Calculated properties

Within r2SCAN + spin-orbit coupling, ordered TlI₀.₂Br₀.₈ (I4/mmm, tetragonal) is found to have a r2SCAN-calculated gap including spin-orbit effects of 1.68 eV. Al(OH)2I·2H2O (C2/c) was studied in r2SCAN + spin-orbit coupling, where its r2SCAN-calculated gap including spin-orbit effects equals 4.70 eV. Within r2SCAN + spin-orbit coupling, KLiCdO₂ (C2/m, monoclinic) is found to have a r2SCAN-calculated gap including spin-orbit effects of 1.69 eV. CsNa₃Li₁₂Ge₄O₁₆ (I4/m, tetragonal) was studied in r2SCAN + spin-orbit coupling, where its r2SCAN-calculated gap including spin-orbit effects equals 4.72 eV. C₂₂H₁₂N₂O₂S (P1̄, triclinic) was studied in r2SCAN + spin-orbit coupling, where its r2SCAN-calculated gap including spin-orbit effects equals 1.09 eV. Within r2SCAN + spin-orbit coupling, Lu(OH)₂Cl (Pnma, orthorhombic) is found to have a r2SCAN-calculated gap including spin-orbit effects of 5.38 eV. RbLaHgS₃ (Cmcm, orthorhombic) was studied in r2SCAN + spin-orbit coupling, where its r2SCAN-calculated gap including spin-orbit effects equals 2.18 eV. Ag2TeBr6 (R-3) was studied in r2SCAN + spin-orbit coupling, where its r2SCAN-calculated gap including spin-orbit effects equals 1.88 eV. Within r2SCAN + spin-orbit coupling, K₃TiS₃ (C2/m, monoclinic) is found to have a r2SCAN-calculated gap including spin-orbit effects of 0.75 eV. Within r2SCAN + spin-orbit coupling, Ca5Sn2As6 (Pbam) is found to have a r2SCAN-calculated gap including spin-orbit effects of 0.55 eV. Li3GaH6 (P21/c) was studied in r2SCAN + spin-orbit coupling, where its r2SCAN-calculated gap including spin-orbit effects equals 2.80 eV. NaAcPo₂ (R3̄m, rhombohedral) was studied in r2SCAN + spin-orbit coupling, where its r2SCAN-calculated gap including spin-orbit effects equals 1.07 eV. SrSnS₂ (P2₁/c, monoclinic) was studied in r2SCAN + spin-orbit coupling, where its r2SCAN-calculated gap including spin-orbit effects equals 1.54 eV. Within r2SCAN + spin-orbit coupling, Li₂GeSeS₂ (Cmc2₁, orthorhombic) is found to have a r2SCAN-calculated gap including spin-orbit effects of 2.56 eV. Within r2SCAN + spin-orbit coupling, Pb4O2(SO4)(OH)2 (P-1) is found to have a r2SCAN-calculated gap including spin-orbit effects of 3.01 eV. K3CeBi3S8 (R-3m) was studied in r2SCAN + spin-orbit coupling, where its r2SCAN-calculated gap including spin-orbit effects equals 1.13 eV.